First-principles data

r²SCAN run on TiNi2Al5 in P2/m finished: DOS near EF (about ±0.2 eV) = 0.549 states/eV per atom
PET-OMat-S (machine-learned potential) run on Mo2Pd2GeSi in Pmc21 finished: enthalpy of formation = -0.26 eV/atom
PBEsol run on Hf3Ta2Co2 in C2/m, pressure: 4 GPa finished: calculated electronic band gap = 0.00 eV
DD-r²SCANH run on Sc3Ga2N5 in I-4m2, -3.6% (001) biaxial strain finished: calculated Eg^dir = 3.122 eV
PBEsol run on NiCo6Al in P4/mmm finished: bulk modulus = 217 GPa
HISS run on Pd8Sn2Bi in C2/m, ε_[100] = +1.6%, uniaxial finished: calculated electronic band gap = 0.00 eV
r²SCAN run on double perovskite LiLa2TaO6 finished: enthalpy of formation = -3.40 eV/atom
PBEsol run on GaAlP2 in R3m, constrained to the GaAlAs2 lattice finished: orientationally averaged effective hole mass (harmonic average) = 0.212 mₑ
PBEsol run on Ta6WSi in Pm-3 finished: volume = 16.9 Å³ per atom
PBEsol run on CrV2S4 in P-1 finished: enthalpy of formation = -1.02 eV/atom
r²SCAN+D3(BJ) run on SrCaNI in R-3m finished: enthalpy of formation = -1.49 eV/atom
PBEsol run on NiAuSn2 in P2_1/m finished: DOS near EF (about ±0.2 eV) = 0.337 states/eV per atom
sX-LDA run on Ta3Ag in Cmmm, at 8 GPa finished: calculated electronic band gap = 0.00 eV
r²SCANh run on MnAlBSnO6 in R3 finished: total magnetic moment per atom = 0.50 Bohr magnetons per atom
r²SCAN+D3(BJ) run on AsFCl2 in Cm, pressure: 1 GPa (remark: doubtful: it relaxed to a cell whose proportions differ from the given one's by over 8%) finished: volume = 23.5 Å³ per atom
PBEsol run on Cr2Pt2AgAu3 in Fmmm finished: longitudinal wave speed cL in a polycrystal = 4.035 km s⁻¹, aggregate shear-wave velocity VS = 1.889 km s⁻¹, θD^el = 253.2 K